Simulation summary

MACE-MPA-0 (machine-learned potential) predicts that Cd2 Hf1 O6 Zr1 in R3, no. 146 has a shear modulus (Hill average) of 35.25 GPa, a Young's modulus (Hill average) of 96.91 GPa, a highest zone-centre vibration of the computed cell of 643.8 cm⁻¹, an energy of mixing from CdZrO3 and CdHfO3 in the R32 structure of 0.075 meV/atom, a Poisson's ratio (Hill average) of 0.374 and a longitudinal speed of sound in a polycrystal of 4.960 km/s.

EAM (force field) gives Pt3Au2Ag in Amm2 a shear modulus (Hill average) of 44.37 GPa and a Young's modulus (Hill average) of 124.2 GPa.

MACE-MPA-0 (machine-learned potential) predicts that Ga1 In1 O6 Sc2 in R3, no. 146 has a shear modulus (Hill average) of 72.60 GPa, a Young's modulus (Hill average) of 190.2 GPa, a highest zone-centre vibration of the computed cell of 617.2 cm⁻¹, an energy of mixing from ScInO3 and ScGaO3 in the R3c structure of 11.05 meV/atom, a Poisson's ratio (Hill average) of 0.309 and a longitudinal speed of sound in a polycrystal of 7.109 km/s.

MACE-MPA-0 (machine-learned potential) predicts that N7 Sc4 Y3 in R3m, no. 160 has a shear modulus (Hill average) of 143.8 GPa, a Young's modulus (Hill average) of 343.0 GPa, an elastic constant C11 of 378.8 GPa, an elastic constant C12 of 94.94 GPa, an elastic constant C13 of 83.75 GPa and an elastic constant C33 of 388.4 GPa.

MACE-MPA-0 (machine-learned potential) predicts that Ga5 N2 Sb3 in C2, no. 5 has a shear modulus (Hill average) of 21.13 GPa, a Young's modulus (Hill average) of 56.08 GPa, a highest zone-centre vibration of the computed cell of 376.6 cm⁻¹, a Poisson's ratio (Hill average) of 0.327, a longitudinal speed of sound in a polycrystal of 3.744 km/s and a transverse speed of sound in a polycrystal of 1.898 km/s.

EAM (force field) gives Cu3Au-type PdAu3 a shear modulus (Hill average) of 33.55 GPa, a Young's modulus (Hill average) of 94.55 GPa and an energy of mixing from Au and Pd in the Fm-3m structure of -28.46 meV/atom.

PET-MAD-S 1.6 (machine-learned potential) gives Al2 As5 Ga2 In1 in Cm, no. 8 a shear modulus (Hill average) of 37.06 GPa, a Young's modulus (Hill average) of 93.13 GPa, a Poisson's ratio (Hill average) of 0.257, a Vickers hardness (empirical estimate) of 5.596 GPa, a longitudinal speed of sound in a polycrystal of 4.883 km/s and a transverse speed of sound in a polycrystal of 2.794 km/s.

SevenNet-l3i5 (machine-learned potential) gives Nb1 Si6 Ta2 in C222, no. 21 a shear modulus (Hill average) of 82.50 GPa, a Young's modulus (Hill average) of 214.8 GPa, a Poisson's ratio (Hill average) of 0.302, a longitudinal speed of sound in a polycrystal of 6.097 km/s, a transverse speed of sound in a polycrystal of 3.249 km/s and an elastic Debye temperature of 441.0 K.

PET-OMat-S (machine-learned potential) gives In3PAs2 in I-4m2 a shear modulus (Hill average) of 27.90 GPa, a Young's modulus (Hill average) of 70.86 GPa, an elastic constant C11 of 94.66 GPa, an elastic constant C12 of 20.33 GPa, an elastic constant C13 of 39.09 GPa and an elastic constant C33 of 75.79 GPa.

MACE-MPA-0 (machine-learned potential) gives Al1 Ga1 O6 Ti2 in R3, no. 146 a shear modulus (Hill average) of 68.12 GPa, a Young's modulus (Hill average) of 181.5 GPa, an elastic constant C11 of 318.2 GPa, an elastic constant C12 of 175.1 GPa, an elastic constant C13 of 116.9 GPa and an elastic constant C33 of 219.6 GPa.

optB88-vdW gives ordered CdTe0.5Se0.5 in P-4m2, no. 115 a shear modulus (Hill average) of 12.49 GPa, a Young's modulus (Hill average) of 34.03 GPa, a highest zone-centre vibration of the computed cell of 163.5 cm⁻¹, an energy of mixing from CdTe and CdSe in the F-43m structure of 12.41 meV/atom, a Poisson's ratio (Hill average) of 0.363 and a longitudinal speed of sound in a polycrystal of 3.277 km/s.

SevenNet-l3i5 (machine-learned potential) predicts that Hg2Zn2Se2TeS in R3m has a shear modulus (Hill average) of 15.24 GPa, a Young's modulus (Hill average) of 41.06 GPa, an elastic constant C11 of 66.34 GPa, an elastic constant C12 of 35.06 GPa, an elastic constant C13 of 29.62 GPa and an elastic constant C33 of 81.13 GPa.

MACE-MPA-0 (machine-learned potential) gives Co2 Fe3 Ni2 W1 in Cmm2, no. 35 a shear modulus (Hill average) of 83.73 GPa, a Young's modulus (Hill average) of 218.7 GPa, a highest zone-centre vibration of the computed cell of 260.1 cm⁻¹ and an energy of mixing from W2CoNi and Fe2CoNi in the Pmmm structure of 9.859 meV/atom.

SevenNet-l3i5 (machine-learned potential) predicts that ordered In0.8Ga0.2As in R3m, no. 160 has a shear modulus (Hill average) of 22.26 GPa, a Young's modulus (Hill average) of 58.08 GPa, an elastic constant C11 of 81.04 GPa, an elastic constant C12 of 34.54 GPa, an elastic constant C13 of 31.88 GPa and an elastic constant C33 of 87.48 GPa.

PET-OMat-S (machine-learned potential) predicts that Al5 As3 In1 P3 in Cm, no. 8 has a shear modulus (Hill average) of 39.90 GPa, a Young's modulus (Hill average) of 100.8 GPa, a highest zone-centre vibration of the computed cell of 425.3 cm⁻¹, an energy of mixing from In2PAs and Al2PAs in the Cm structure of 7.707 meV/atom, a Poisson's ratio (Hill average) of 0.263 and a Vickers hardness (empirical estimate) of 6.024 GPa.

SevenNet-l3i5 (machine-learned potential) gives Pt1 Zn1 Zr2 in P4mm, no. 99 a shear modulus (Hill average) of 32.19 GPa, a Young's modulus (Hill average) of 89.30 GPa, an elastic constant C11 of 160.1 GPa, an elastic constant C12 of 117.7 GPa, an elastic constant C13 of 121.6 GPa and an elastic constant C33 of 147.4 GPa.